compound & symmetry & case & functional & remark & magnetic moment per atom [Bohr magnetons per atom] \\
\hline
LiMnSbO & Pmma, orthorhombic & on the lattice of LiMnAsO & BEEF-vdW & - & 0.00 \\
Rh2CoSi & I4/mmm, tetragonal & - & DFT-PBEsol & - & 0.52 \\
FeMoS4Cl & P4/nmm, tetragonal & - & sX-LDA & - & 0.00 \\
C6H18Cr2N12 & R-3, rhombohedral & at 2 GPa & DD-RSH-CAM & - & 0.16 \\
ScMnRuGe2 & I-4m2, tetragonal & on the lattice of YMnRuGe2 & DFT-PBEsol & - & 0.55 \\
Ba2CoPtN & P4/mmm, tetragonal & - & DFT (LDA) & - & 0.00 \\
Ni2SSe & P-4m2, tetragonal & on the lattice of Pt2SSe & LAK & doubtful & 0.35 \\
Fe7Sn & I4/mmm, tetragonal & - & DFT-r2SCAN & - & 2.29 \\
Fe2Co2Cu5Au3 & Cm, monoclinic & -1.5% biaxial strain in the (001) plane & DFT-r2SCAN & - & 0.83 \\
SbNiF6 & R-3 & at 6 GPa & SCAN & - & 0.14 \\
La3TiAl2O9 & P-3m1, trigonal & - & DFT-r2SCAN & - & 0.07 \\
Cu2Sc3AlO8 & R-3m & - & DFT-PBEsol & - & 0.14 \\
CoO (cobalt(II) oxide) & P6_3mc, hexagonal & - & DFT-PBEsol & not the ground state; doubtful & 0.56 \\
Co5Ni3 & Cmmm & +0.75% uniaxial strain along [100] & SCAN+rVV10 & doubtful: the run may have ended in a false, metastable or unconverged electronic or spin state & 1.41 \\
CrGaAl2 & I4/mmm, tetragonal & - & DFT (LDA) & - & 0.00 \\
Ni2PdAl & P4/mmm, tetragonal & - & DFT-PBEsol & - & 0.16 \\
MnPd3Zn4 & P4/mmm, tetragonal & +1% biaxial strain in the (001) plane & DFT-r2SCAN & - & 0.41 \\
CaAu3Ni2 & P6/mmm, hexagonal & - & DFT (LDA) & - & 0.00 \\
NbReS3Se & P3m1, trigonal & - & r2SCAN+rVV10+SOC & - & 0.16 \\
TaOsAgO6 & P312, trigonal & - & DFT-r2SCAN & - & 0.22 \\
TiVO4 & Pmc2_1, orthorhombic & +1.5% biaxial strain in the (001) plane, other dimensions held & MS2 & - & 0.17 \\
LaCuF6 & R-3 & - & optB88-vdW+U+SOC & - & 0.25 \\
Ca2Co3As4 & P4mm, tetragonal & - & DFT-r2SCAN & - & 0.12 \\
Mn2Ag2AsS6 & C2 & - & DFT-PBEsol & doubtful: the cells may differ in a second way, such as a distortion that only some of them made, so their differences needn't come from the stated change & 0.49 \\
UPd2Sn3 & P6/mmm, hexagonal & - & PBEsol+D3(BJ) & not the ground state & 0.48 \\
CrAu4 & I4/m, tetragonal & spins parallel & DFT-HSE06 & - & 0.85 \\
CoIr4Zn & P4/mmm, tetragonal & on the lattice of CoPt4Zn & rVV10 & - & 0.25 \\
TiCoNi2Ge2 & P4mm, tetragonal & on the lattice of TiPdNi2Ge2 & DFT-HSE06 & - & 0.57 \\
IrCo3Ru & R3m & - & DFT (LDA) & - & 0.69 \\
InCr4NiSe8 & F-43m, cubic & +2.25% uniaxial strain along [001] & DFT (LDA) & doubtful & 0.78 \\
RbTiBr3 & P6_3/mmc, hexagonal & - & OFR2 & doubtful: the k-mesh, or the interpolation on it, may be too coarse & 0.28 \\
Fe2AsI & R3m & at 6 GPa & DFT (LDA) & - & 0.24 \\